We ran r2SCAN on CuSe (P4/nmm, no. 129) (wavelength: 633, thickness: 10) and found that its minimum plasma frequency over polarization directions is 3.78 eV, its second-highest principal plasma energy divided by the highest is 1, its photon-energy span of the optically clear window above the lowest-lying plasmon mode is 0.09 eV, its 633 nm reflectivity is 73 %, its plasmonic quality factor −ε1/ε2 at 633 nm is 2.59 and its color coordinate L* is 58. When Sr4Cu3Ga (P-6m2, no. 187) (wavelength: 555, thickness: 10) is calculated with PBEsol, the minimum plasma frequency over polarization directions is 3.08 eV, the second-highest principal plasma energy divided by the highest is 1, the 555 nm reflectivity is 63 %, the plasmonic quality factor −ε1/ε2 at 555 nm is 1.32, the color coordinate L* is 83 and the CIELAB a* is -2. We ran r2SCAN on ReB2-type OsB2 (wavelength: 208, thickness: 10) and found that its minimum plasma frequency over polarization directions is 3.18 eV, its second-highest principal plasma energy divided by the highest is 0.62, its 208 nm reflectivity is 47 %, its plasmonic quality factor −ε1/ε2 at 208 nm is 0.00, its color coordinate L* is 74 and its CIELAB a* is -2. We ran PBE on Sc2NiCu (Fm-3m, no. 225) (wavelength: 800, thickness: 10) and found that its minimum plasma frequency over polarization directions is 5.37 eV, its 800 nm reflectivity is 51 %, its plasmonic quality factor −ε1/ε2 at 800 nm is 0.49, its color coordinate L* is 71, its CIELAB a* is -5 and its color coordinate b* is 6. When CsScBrCl2 (Cmcm, no. 63) is calculated with r²SCAN+rVV10, the minimum plasma frequency over polarization directions is 0.70 eV, the flat-surface absorptance averaged over the solar spectrum is 78 %, the plasmonic quality factor −ε1/ε2 at 633 nm is 0.00 and the 633 nm reflectivity is 9 %. We ran r2SCAN on AlTi2O5 (Cmcm, no. 63) and found that its minimum plasma frequency over polarization directions is 0.84 eV, its flat-surface absorptance averaged over the solar spectrum is 83 %, its plasmonic quality factor −ε1/ε2 at 633 nm is 0.00, its 633 nm reflectivity is 7 %, its luminous transmittance in daylight (10 nm film) is 97 % and its difference in %R between polarizations (λ = 633 nm) is 4 points. We ran PBEsol on YRuAsO (P4/nmm, no. 129) (wavelength: 633, thickness: 10) and found that its minimum plasma frequency over polarization directions is 0.49 eV, its 633 nm reflectivity is 48 %, its plasmonic quality factor −ε1/ε2 at 633 nm is 0.00, its color coordinate L* is 76, its CIELAB a* is -4 and its color coordinate b* is 9. When Zn2F5 (Cmmm, no. 65) is calculated with r²SCAN+rVV10, the minimum plasma frequency over polarization directions is 0.54 eV, the flat-surface absorptance averaged over the solar spectrum is 53 %, the plasmonic quality factor −ε1/ε2 at 633 nm is 2.16 and the 633 nm reflectivity is 50 %. When Ca3SnF4 (P4/mmm, no. 123) is calculated with r²SCAN+rVV10, the minimum plasma frequency over polarization directions is 0.06 eV, the flat-surface absorptance averaged over the solar spectrum is 46 %, the plasmonic quality factor −ε1/ε2 at 633 nm is 1.05 and the 633 nm reflectivity is 64 %. When Sc2Cd6SnC (R-3m) (wavelength: 532, thickness: 10) is calculated with PBEsol, the minimum plasma frequency over polarization directions is 1.90 eV, the second-highest principal plasma energy divided by the highest is 1, the 532 nm reflectivity is 85 %, the plasmonic quality factor −ε1/ε2 at 532 nm is 2.34, the color coordinate L* is 94 and the CIELAB a* is 0.00. We ran r2SCAN on KSr3F6 (R-3m, no. 166) and found that its minimum plasma frequency over polarization directions is 0.02 eV and its flat-surface absorptance averaged over the solar spectrum is 64 %. We ran r2SCAN on LiNiAl2 (Fm-3m, no. 225) and found that its minimum plasma frequency over polarization directions is 6.93 eV, its flat-surface absorptance averaged over the solar spectrum is 38 %, its plasmonic quality factor −ε1/ε2 at 633 nm is 0.00, its 633 nm reflectivity is 20 %, its luminous transmittance in daylight (10 nm film) is 41 % and its difference in %R between polarizations (λ = 633 nm) is 0 points. We ran PBEsol on MgAuGa (P-62m, no. 189) (wavelength: 633, thickness: 10) and found that its minimum plasma frequency over polarization directions is 5.55 eV, its 633 nm reflectivity is 66 %, its plasmonic quality factor −ε1/ε2 at 633 nm is 0.51, its color coordinate L* is 85, its CIELAB a* is 1 and its color coordinate b* is -2. We ran PBEsol on NiTe2 (Pa-3, no. 205) (wavelength: 250, thickness: 10) and found that its minimum plasma frequency over polarization directions is 3.06 eV, its second-highest principal plasma energy divided by the highest is 1, its hyperbolic bandwidth is 0.00 eV and its difference in %R between polarizations (λ = 250 nm) is 0 points. When NaZrSe2 (R-3m) is calculated with r²SCAN+rVV10, the minimum plasma frequency over polarization directions is 1.25 eV, the flat-surface absorptance averaged over the solar spectrum is 64 %, the plasmonic quality factor −ε1/ε2 at 633 nm is 0.00 and the 633 nm reflectivity is 18 %. When BaCu2In (R-3m, no. 166) (wavelength: 555, thickness: 10) is calculated with PBEsol, the minimum plasma frequency over polarization directions is 2.65 eV, the second-highest principal plasma energy divided by the highest is 1, the 555 nm reflectivity is 54 %, the plasmonic quality factor −ε1/ε2 at 555 nm is 0.66, the color coordinate L* is 79 and the CIELAB a* is 1.